Computed values

amorphous In2O3, O atom (bonded to 4 In; 3.64 Å from the defect) at interstitial H (charge +1; as a hydroxyl; nearest metals In at 2.5 Å, In at 2.5 Å, In at 2.6 Å, In at 2.7 Å and In at 2.8 Å) | r²SCAN (remark: such values missed their lab check; a learned potential made the glass) | electric quadrupole coupling constant C_Q of the O-17 nucleus: -3.15 MHz | η_Q: 0.59
amorphous indium gallium zinc oxide with an atomic ratio of In:Ga:Zn = 10:1:1, O atom (bonded to 3 In and 1 Zn at 2.05 to 2.22 Å), pristine, quenched model 2 | r²SCAN (remark: such values missed their lab check; a learned potential made the glass) | electric quadrupole coupling constant C_Q of the O-17 nucleus: -2.36 MHz | η_Q: 0.87
amorphous InGaZnO4, O atom (bonded to 1 In and 2 Ga at 1.86 to 2.21 Å), pristine, quenched model 8 | HSE06 on r²SCAN geometries (remark: such values missed their lab check; a learned potential made the glass) | electric quadrupole coupling constant C_Q of the O-17 nucleus: -3.59 MHz
a-InGaO (In:Ga = 1:5), O atom (bonded to 1 In and 2 Ga at 1.83 to 2.10 Å), pristine, quenched model 2 | LAK on r²SCAN geometries (remark: such values missed their lab check; a learned potential made the glass; the sign means little, as η is near 1) | electric quadrupole coupling constant C_Q of the O-17 nucleus: 4.00 MHz